With GGA-PBEsol, we obtain for the (10-10) rhombohedral ordered Ga0.5In0.5N surface in R-3m (thickness t = 5.4 Å) a surface energy of 1.46 J/m². Measurements on ZnS (cubic, F-43m) find an electron affinity of 3.9 eV (298 K). Calculations on the (11-20) 4H-ZnS surface (thickness t = 9.5 Å) with GGA-PBEsol yield an electron affinity of 3.57 eV. With GGA-PBEsol, we obtain for orthorhombic Hf2 N5 Ti1 V2 in Immm a volume of 10.0 Å³ per atom. With HSE06, we obtain for the (11-20) rhombohedral Ga1 Li1 Se2 surface in R3m (thickness t = 16.2 Å) an electron affinity of 4.52 eV.